DFT results

Calculations on VPdAu [Pmmm] (-2% uniaxial strain along [001]) with LDA yield a D(E) averaged from about 0.2 eV below to about 0.2 eV above EF of 0.788 states/eV per atom.
With AM05+SOC, we obtain for Au2AgSn [P4/mmm] a D(E) averaged from about 0.2 eV below to about 0.2 eV above EF of 0.285 states/eV per atom.
With r²SCAN+SOC, we obtain for TiMn2Ga [Fm-3m] (on the lattice of TiRu2Ga) (remark: doubtful) a D(E) averaged from about 0.2 eV below to about 0.2 eV above EF of 0.718 states/eV per atom, a largest local magnetic moment (spin contribution) of 3.156 μ_B and a max. abs. orbital moment on a single atom of 0.013 μ_B.
Calculations on BaMn2Pb2 [I4/mmm] with vdW-DF-cx yield a D(E) averaged from about 0.2 eV below to about 0.2 eV above EF of 0.409 states/eV per atom and a largest local magnetic moment (spin contribution) of 3.622 μ_B.
Calculations on TiZr2Se3Te3 [P3m1, no. 156] with HSE yield a D(E) averaged from about 0.2 eV below to about 0.2 eV above EF of 0.211 states/eV per atom.
With HSE, we obtain for Hf2CAs [P63/mmc, no. 194] (+1% biaxial strain in the (0001) plane) a D(E) averaged from about 0.2 eV below to about 0.2 eV above EF of 0.358 states/eV per atom, a strain energy of 3.081 meV per atom and a direction-averaged in-plane stress σip (positive for tension) of 2.904 GPa.
Calculations on Lu3As2Se [P-3m1, no. 164] with WC yield a D(E) averaged from about 0.2 eV below to about 0.2 eV above EF of 0.239 states/eV per atom.
Calculations on NbRu5Al4 [P4/mmm, no. 123] (at 3 GPa) with LDA yield a D(E) averaged from about 0.2 eV below to about 0.2 eV above EF of 0.620 states/eV per atom.
With GGA-PBEsol, we obtain for layered perovskite Sr2MoO4 (+3.6% shear strain between [110] and [001]) a D(E) averaged from about 0.2 eV below to about 0.2 eV above EF of 0.359 states/eV per atom, a strain energy of 3.406 meV per atom and a shear stress component of 2.189 GPa.
Calculations on Pd3Cu3Au2 [Cmmm, no. 65] (+1% biaxial strain in the (001) plane) with MVS yield a D(E) averaged from about 0.2 eV below to about 0.2 eV above EF of 0.366 states/eV per atom.
Calculations on V3FeAl2C2 [P3m1] (+2% biaxial strain in the (0001) plane, other dimensions held) with GGA-PBEsol yield a D(E) averaged from about 0.2 eV below to about 0.2 eV above EF of 0.540 states/eV per atom, a spin polarisation of the electronic states near the Fermi level of -18.29 %, a largest local magnetic moment (spin contribution) of 1.442 μ_B, a strain energy of 11.34 meV per atom and a direction-averaged in-plane stress σip (positive for tension) of 7.763 GPa.
With HSE, we obtain for TiZn2Al5 [C2/m] (+2% biaxial strain in the (010) plane, other dimensions held) a D(E) averaged from about 0.2 eV below to about 0.2 eV above EF of 0.250 states/eV per atom, a strain energy of 8.123 meV per atom and a direction-averaged in-plane stress σip (positive for tension) of 3.837 GPa.